| compound | theory | remark | mean coordination number (MCN) |
|---|---|---|---|
| amorphous SiC0.282 (2.515 g/cm3) | r²SCAN+rVV10 | a learned potential made the glass; the Young's modulus and mean bond length missed their lab checks | 3.948 |
| amorphous Ge39Te61 | r²SCAN+rVV10 | a learned potential made the glass; the Young's modulus and mean bond length missed their lab checks | 2.823 |